| compound | system | theory | remark | adsorption energy (negative if bound) [eV] |
|---|---|---|---|---|
| C2F6 adsorbed on α-cristobalite SiO2(101) with 4.9 single silanols per nm² | coverage 0.61 per nm², intact | HSE06-D3//r²SCAN+rVV10 | the same calculation in r2SCAN+rVV10 missed its lab check | -0.22 |
| Ta(NMe2)5 adsorbed on Si(111), with one CH3 on each top Si atom | adsorbed without dissociation, 0.87/nm² | RPBE-D3//r²SCAN+rVV10 | not checked against measurements | -0.59 |
| HCOOH adsorbed on the hydroxylated α-Al2O3 (0001) surface (15.3 bridging OH nm⁻²) | adsorbed without dissociation, 0.73/nm² | r²SCAN+rVV10 | not checked against measurements | -1.03 |